We ran r2SCAN meta-GGA on CaHSeI (Ima2, No. 46) and found that its calculated density is 3.40 g/cm^3, its formation energy with respect to competing phases is 29 meV atom⁻¹ and its cohesion energy is 3.31 eV per atom.
We ran r2SCAN meta-GGA on CaLu3Pd4 (Im-3m) and found that its calculated density is 10.20 g/cm^3, its formation energy with respect to competing phases is 30 meV atom⁻¹, its cohesion energy is 4.80 eV per atom and its density of states at the Fermi energy is 0.49 per eV per atom.
We ran r2SCAN+rVV10 on MgCl$_{2}$ (magnesium dichloride) (Pnnm, No. 58) and found that its calculated density is 2.48 g/cm^3, its formation energy with respect to competing phases is 18 meV atom⁻¹ and its cohesion energy is 3.69 eV per atom. Experiment gives MgCl2 (R-3m) a cohesive energy of 247 kcal/mol (total bonding energy per mole of formula units). Experiment gives MgCl2 (hexagonal, R-3m) a density of 2.325 g/cm³ (observed).
We ran r2SCAN meta-GGA on Lu2Si2O7 (Fd-3m) and found that its calculated density is 8.00 g/cm^3, its formation energy with respect to competing phases is 120 meV atom⁻¹ and its cohesion energy is 6.81 eV per atom. Measurements on Lu2Si2O7 (thortveitite type, monoclinic, C2/m) find a density of 6.23 g/cm³.
When InAc (Pm$\bar{3}$m, No. 221) is calculated with r2SCAN meta-GGA, the calculated density is 8.18 g/cm^3, the cohesion energy is 3.52 eV per atom and the density of states at the Fermi energy is 0.59 per eV per atom.
We ran r2SCAN meta-GGA on YPtSb (yttrium platinum antimonide) (F$\bar{4}$3m, No. 216) and found that its calculated density is 9.44 g/cm^3, its formation energy with respect to competing phases is -173 meV atom⁻¹ and its cohesion energy is 5.47 eV per atom.
When post-perovskite PtCaO$_{3}$ is calculated with r2SCAN meta-GGA, the calculated density is 8.23 g/cm^3, the formation energy with respect to competing phases is -16 meV atom⁻¹ and the cohesion energy is 5.05 eV per atom.
We ran r2SCAN+rVV10 on chalcostibite CuSbS2 (Pnma) and found that its calculated density is 5.04 g/cm^3, its formation energy with respect to competing phases is 2 meV atom⁻¹ and its cohesion energy is 3.60 eV per atom. Experimentally, it has a density of 5.011 g/cm³ (chalcostibite, calculated from X-ray cell).
We ran r2SCAN meta-GGA on Ba3Al2F12 (Pnnm) and found that its calculated density is 4.83 g/cm^3, its formation energy with respect to competing phases is -15 meV atom⁻¹ and its cohesion energy is 5.51 eV per atom.
When Os$_{8}$Y$_{3}$B$_{6}$ (Fmmm, No. 69) is calculated with DFT (PBE), the calculated density is 13.20 g/cm^3, the formation energy with respect to competing phases is 40 meV atom⁻¹, the cohesion energy is 7.27 eV per atom and the density of states at the Fermi energy is 0.67 per eV per atom.
When CuLaTeS (P2$_{1}$/c, No. 14) is calculated with r2SCAN meta-GGA, the calculated density is 6.33 g/cm^3, the formation energy with respect to competing phases is -10 meV atom⁻¹ and the cohesion energy is 4.77 eV per atom.
When InBiTe$_{2}$ (R$\bar{3}$m, No. 166) is calculated with r2SCAN+rVV10, the calculated density is 7.33 g/cm^3, the formation energy with respect to competing phases is 43 meV atom⁻¹, the cohesion energy is 2.84 eV per atom and the density of states at the Fermi energy is 0.03 per eV per atom.